decomposition of surface-bound SiHOCH<sub>3</sub> to surface-bound CH<sub>3</sub>O and SiH on silicon-terminated TaSi<sub>2</sub>(10-12) by optB88-vdW//rev-vdW-DF2 (remark: not checked against measurements; the surface itself rearranges) -> reaction energy for separately adsorbed reactants and products -0.26 eV
Ti5Si3 [P63/mcm], Zn migration by the vacancy mechanism, on Ti's site, paired with a vacancy of Ti by DFT-r2SCAN -> transition-state zinc magnetic moment 0.01 Bohr magnetons, V<sub>rel</sub> (saddle point) 0.2 Å³, minimum Zn-Ti distance at the transition state 2.56 angstrom, minimum Zn-Si distance at the transition state 2.61 angstrom
Hf [#194], glide on (11-22) with slip vector 1/3[-1-123] by DFT-r2SCAN (remark: not checked against measurements) -> unstable stacking fault energy γ<sub>usf</sub> with in-plane relaxation also allowed 998 mJ/m², u<sub>max</sub>/u<sub>slip</sub> on the γ-line, relaxed both normal to the plane and sideways 0.69
a-In–Ga–Zn–O with cation ratio In:Ga:Zn = 2:1:2, Ga atom (bonded to 4 O at 1.81 to 1.88 Å), quenched sample no. 2, free of defects by LAK on r2SCAN geometries (remark: such values missed their lab check; a learned potential made the glass) -> ⁷¹Ga C_Q -11.5 MHz
cyclo[CCH(O)CH<sub>2</sub>CH<sub>2</sub>CCHCH<sub>2</sub>CH<sub>2</sub>]* + O* → cyclo[CCH(O)CH<sub>2</sub>CH<sub>2</sub>CCHCH<sub>2</sub>CH]* + OH* on Ru(0001) by rev-vdW-DF2 (remark: this method missed its lab check) -> transition-state energy relative to the separately adsorbed reactants 1.32 eV
bare TiN(100), tetrakis(dimethylamido)hafnium adsorbed on a full inhibitor layer of pyridine (bound by pyridine → C5H4N* + ½ H2; 4.5 per nm²), less one molecule per cell,, 1.78 nm² cell, gas at 10 Pa by transition-state theory on optB88-vdW//r2SCAN+rVV10 (remark: not checked against measurements; its electronic state is in doubt; with estimated vibrations) -> log10 of the equilibrium fractional coverage by the intact molecule at 250 °C, ignoring reactions -7.7
Si(100)-(2×1), with one F on each dimer atom, surface Si atom (bonded to 4 Si; 2.7 Å below the surface's top heavy atom; one of 8 alike) by r2SCAN ΔSCF on r2SCAN+rVV10 geometries -> Si 2p3/2 binding energy (referenced to the vacuum level, calibrated to one measured line) 105.44 eV, Si 2p3/2 chemical shift referenced to the substrate's own Si 2p3/2 line -0.11 eV, Si 2p3/2 XPS shift due to initial-state effects, measured from the substrate's own peak -0.21 eV, Si 2p3/2 final-state shift vs. the substrate line 0.10 eV
amorphous Al2O3 with 7.2 OH per nm², reaction Zr(NMe2)4 → Zr(NMe2)3* + NMe2* (Zr(NMe2)4 = tetrakis(dimethylamido)zirconium), 1.11 nm² cell by rev-vdW-DF2//r2SCAN+rVV10 (remark: r2SCAN+rVV10 missed its lab check on barriers; crowded by its periodic images; one patch of a glass that a learned potential made; other bonds change too; the saddle may be that of another motion; the slab has a lower form) -> transition-state energy relative to the separated reactants -0.84 eV